Computed values

| Crystal | Symmetry | Case | measured | Functional | Remark | Result |
|---|---|---|---|---|---|---|
| tetragonal AlNbO4 | No. 115 | - | - | r²SCAN | doubtful: it includes the strain energy of another functional's geometry | enthalpy of formation -2.82 eV atom⁻¹ |
| rhombohedral Hf2Ta3C5 | No. 166 | (0001) in-plane biaxial strain of +2% | - | GGA-PBEsol | - | V/N 11.7 Å³ per atom |
| hexagonal SiC | No. 194 | - | SiC (β, cubic, F-43m): formation enthalpy = -65.3 kJ/mol (298 K) | r²SCAN | doubtful: it includes the strain energy of another functional's geometry | enthalpy of formation 0.50 eV atom⁻¹ |
| TaNb2W3C5 | Cm | +2% biaxial strain in the (010) plane | - | GGA-PBE | - | electronic density of states near the Fermi level (within about 0.4 eV) 0.409 states/eV per atom |
| L12 Au3Cu | - | +1.5% equibiaxial strain in (001), other strain components zero | - | GGA-PBEsol | - | mean carrier speed at the Fermi energy 8.842 10⁵ m/s |
| Tl2Fe2O3 | P21/c | - | - | PBE+U | - | V/N 16.8 Å³ per atom |
| trigonal GaAlNP | No. 156 | (0001) in-plane biaxial strain of -1% | - | PET-OMat-S+D3(BJ) (machine-learned potential) | - | lowest optical-branch frequency at the BZ center (negative for an imaginary mode) 61.04 cm⁻¹ |
| rhombohedral SiGe5N8 | No. 166 | - | - | SevenNet-l3i5 (machine-learned potential) | - | V/N 10.0 Å³ per atom |
| tetragonal La2FeAlO6 | No. 123 | - | - | r²SCAN | doubtful | total magnetic moment per atom 0.25 μ_B/atom |
| HfWO5 | Pm | +3.6% shear strain between [010] and [001] | - | mBJ | - | electron effective mass 0.94 m0 |
| rhombohedral InScZnO4 | No. 160 | uniaxial strain ε = -2% along [11-20] | - | LDA | - | V/N 12.2 Å³ per atom |
| orthorhombic W2Mo | No. 69 | - | - | GGA-PBEsol | - | a-axis lattice constant 3.146 Å; lattice parameter b 4.454 Å; unit-cell edge length c 13.36 Å; D_calc 16.45 g/cm3; mean distance to the closest neighbouring atom 2.723 Å |